formula & case & functional & shortest C-Ni contact [Å] & shortest C-Al contact [Å] & Bader charge of the C solute [e] & expansion normal to the boundary relative to the clean boundary [Å] \\
\hline
interstitial carbon at the Σ3 (111)[1-10] symmetric tilt grain boundary in NiAl with the CsCl structure & 3.52 solute atoms per nm² & r²SCAN & 1.85 & 2.03 & -2.35 & 0.13 \\